DFT results

Sn on Ga's site in ZnInGaO4 in R3m (ordered model, charge +1, no free-carrier scattering, 1e20 defects/cm³, averaged over directions) was studied in PBEsol (partly with r²SCAN force constants) + T-matrix and Boltzmann transport (remark: the same calculation in r2SCAN missed its lab check on dopants that give free carriers; the real, disordered material conducts heat much less well), where its LTC at 300 K with the defect modelled solely by its mass difference ΔM equals 22.4 W/m-K.
P at the N position in aluminum nitride (charge state +1, 1 unpaired electron, free-carrier scattering neglected, defect concentration 1×10²⁰ cm⁻³, directionally averaged) was studied in PBEsol (partly with r²SCAN force constants) + T-matrix and Boltzmann transport (remark: the same calculation in r2SCAN missed its lab check on dopants that give free carriers; the defect's scattering is probably a little low; leaves out scattering by the defect's spin or reorientation; sensitive to a small gap between the defect's levels), where its κ$_{ph}$ at 300 K for a 20 nm phonon-boundary scattering length equals 24.6 W/m-K, its κ$_{ph}$ at 300 K for a 100 nm phonon-boundary scattering length equals 44.5 W/m-K and its κ$_{ph}$ at 300 K for a 1000 nm phonon-boundary scattering length equals 63.4 W/m-K.
Ru on Si's site in 3C-SiC in F-43m (neutral) was studied in PBEsol (partly with r²SCAN force constants) + T-matrix and Boltzmann transport (remark: the same calculation in r2SCAN missed its lab check; may not be converged in the phonon mesh; from a small supercell, whose images affect the defect strongly), where its κ$_{lat}$(300 K) at a defect concentration of 1×10¹⁷ cm⁻³ equals 478 W/m-K, its κ$_{L}$ at 300 K with 1 × 10¹⁸ defects/cm³ equals 451 W/m-K, its lattice thermal conductivity at 300 K for a defect concentration of 1 × 10¹⁹ cm⁻³ equals 365 W/m-K and its lattice thermal conductivity at 300 K for a defect concentration of 1 × 10²⁰ cm⁻³ equals 202 W/m-K.
Within r²SCAN + T-matrix and Boltzmann transport, H on As's site in zinc-blende InAs in F-43m (charge +2, H relaxed off the site, like an interstitial beside a vacancy, no free-carrier scattering) (remark: this method missed its lab check on dopants that give free carriers; the defect's scattering is probably a little low; the host's gap nearly or wholly closes in this functional) is found to have a κ$_{lat}$(300 K) at a defect concentration of 1×10¹⁷ cm⁻³ of 24.0 W/m-K, a κ$_{L}$ at 300 K with 1 × 10¹⁸ defects/cm³ of 22.7 W/m-K, a lattice thermal conductivity at 300 K for a defect concentration of 1 × 10¹⁹ cm⁻³ of 17.0 W/m-K, a lattice thermal conductivity at 300 K for a defect concentration of 1 × 10²⁰ cm⁻³ of 8.44 W/m-K and a phonon thermal conductivity at 300 K and a defect density of 1 × 10²¹ cm⁻³ of 3.35 W/m-K.
Ga on Sn's site in rutile SnO2 in P42/mnm (charge -1, no free-carrier scattering, 1e20 defects/cm³, averaged over directions) was studied in PBEsol (partly with r²SCAN force constants) + T-matrix and Boltzmann transport (remark: the same calculation in r2SCAN missed its lab check on dopants that give free carriers; the defect's scattering is probably a little low), where its κ$_{L}$ (300 K, defect IFC perturbation only) equals 34.3 W/m-K.
P at the Si position in β-silicon nitride (defects of charge +1 at 1×10²⁰ cm⁻³, no scattering by free electrons or holes, mean over crystal directions) was studied in HSE06 (partly with r²SCAN force constants) + T-matrix and Boltzmann transport (remark: the same calculation in r2SCAN missed its lab check on dopants that give free carriers; this method makes the pure crystal's conductivity far too high), where its LTC at 300 K with the defect modelled solely by its mass difference ΔM equals 203 W/m-K.
Within PBEsol (partly with r²SCAN force constants) + T-matrix and Boltzmann transport, In at the Zn position in zinc oxide (defects of charge +1 at 1×10²⁰ cm⁻³, no scattering by free electrons or holes, mean over crystal directions) (remark: the same calculation in r2SCAN missed its lab check on dopants that give free carriers; the defect's scattering is probably a little low) is found to have a κ$_{ph}$ at 300 K for a 20 nm phonon-boundary scattering length of 9.23 W/m-K, a κ$_{ph}$ at 300 K for a 100 nm phonon-boundary scattering length of 17.0 W/m-K and a κ$_{ph}$ at 300 K for a 1000 nm phonon-boundary scattering length of 26.6 W/m-K.
Interstitial H in cubic BAs in F-43m (charge -1, no free-carrier scattering, 1e20 defects/cm³) was studied in r²SCAN + T-matrix and Boltzmann transport (remark: this method missed its lab check on dopants that give free carriers), where its κ$_{ph}$ at 300 K for a 20 nm phonon-boundary scattering length equals 20.3 W/m-K, its κ$_{ph}$ at 300 K for a 100 nm phonon-boundary scattering length equals 58.5 W/m-K and its κ$_{ph}$ at 300 K for a 1000 nm phonon-boundary scattering length equals 121 W/m-K.